{"formula": "gas-phase protolysis WH2Cp2 + CH3C(O)OH → WH(CH3C(O)O)Cp2 + H2", "xc": "ωB97M-V//ωB97X-D3(BJ)", "Eckart-barrier tunneling enhancement factor at the highest saddle point at 100 °C": 1.2, "Eckart-barrier tunneling enhancement factor at the highest saddle point at 200 °C": 1.1, "Eckart-barrier tunneling enhancement factor at the highest saddle point at 300 °C": 1.1, "Eckart-barrier tunneling enhancement factor at the highest saddle point at 400 °C": 1.1}